DFT results

PET-OMat-S (machine-learned potential) predicts that LiFeNbO₄ [Imma] has a minimum optical phonon frequency ω_min at the Γ point (imaginary modes negative) of -133.1 cm⁻¹. PBE gives ordered SrZr₀.₅Ti₀.₅O₃ [Fm3̄m] (-3% uniaxial strain along [001]) a total energy per atom referenced to zero strain of 11.72 meV/atom and an axial stress under uniaxial loading (tensile positive) of -9.658 GPa. SevenNet-l3i5 (machine-learned potential) gives CaMgSi₂O₆ diopside a heat of formation of -2.93 eV per atom. Experimentally, it has a formation enthalpy of -3206.2 kJ/mol, or -3.323 eV/atom (diopside, 298 K). SevenNet-l3i5 (machine-learned potential) gives MgZnGe2O6 [R3] a C44 of 47.19 GPa, a VRH Poisson's ratio of 0.309, a polycrystalline longitudinal elastic wave velocity vl of 6.887 km s⁻¹, a polycrystalline transverse sound velocity of 3.623 km s⁻¹ and a ΘD (elastic) of 555.7 K.